orthorhombic Ta2Nb4AsP5 (Imm2), +2% [001] uniaxial strain | GGA-PBEsol | strain energy per atom 3.564 meV atom⁻¹ | applied uniaxial stress (σ > 0 for tension) 3.704 GPa
2H-ScCuO2, biaxial ε∥ = -1.2%, (10-10) plane | r2SCAN meta-GGA | strain energy per atom 4.029 meV atom⁻¹ | half-trace of the in-plane stress tensor (compression negative) -4.296 GPa
hexagonal SnSSe (P63mc), biaxial ε∥ = +1.6%, (0001) plane | DFT-LDA | strain energy per atom 4.908 meV atom⁻¹ | half-trace of the in-plane stress tensor (compression negative) 2.090 GPa
hexagonal Pb2CGe (P63mc), +3.6% [1-100] uniaxial strain | MACE-MPA-0 (machine-learned potential) | strain energy per atom 4.565 meV atom⁻¹ | applied uniaxial stress (σ > 0 for tension) 1.679 GPa